Calculations on N2 O1 Zr2 [I4/mmm, no. 139] with PBEsol yield a K_0 of 157 GPa.

Calculations on Ge2 La1 Ni2 Ti1 [P3̄m1, no. 164] with PBEsol yield a K_0 of 126 GPa.

With r²SCAN, we obtain for Bi2 Cu1 Rb5 [R3̄m, no. 166] a K_0 of 14 GPa.

With PET-MAD-S 1.6 (machine-learned potential), we obtain for Al1 Ga3 In2 P4 Sb2 [Cm, no. 8] a K_0 of 62 GPa.

Calculations on Ag1 Ga2 La1 Rh1 [P4/nmm, no. 129] with PBEsol yield a K_0 of 99 GPa.

With PBEsol, we obtain for Ge1 Mo2 Si1 Zr2 [P2₁/m, no. 11] a K_0 of 187 GPa.

Calculations on C2 N1 O1 Zr4 [Cmmm, no. 65] with PBEsol yield a K_0 of 241 GPa.

With PBEsol, we obtain for In3 Ti2 [P4/m, no. 83] a K_0 of 99 GPa.

With r²SCAN, we obtain for Co2 Ge1 Si3 [Pn3̄m, no. 224] a K_0 of 187 GPa.

Calculations on Co2 Hf3 Zr1 [Pmc2₁, no. 26] with PET-OMat-S (machine-learned potential) yield a K_0 of 127 GPa.

Calculations on As3 Ga2 In3 Sb2 [Imm2, no. 44] with PBEsol yield a K_0 of 53 GPa.

Calculations on Mg4 Zr5 [I4/mmm, no. 139] with EAM (force field) yield a K_0 of 103 GPa.